hexagonal Rb6ICl5 (space group P-62m) by GGA-PBEsol (remark: doubtful) => hole conductivity effective mass (directional harmonic mean) 2.793 m₀
trigonal CaPbSeO6 (space group P312) by r²SCAN (remark: doubtful) => hole conductivity effective mass (directional harmonic mean) 4.612 m₀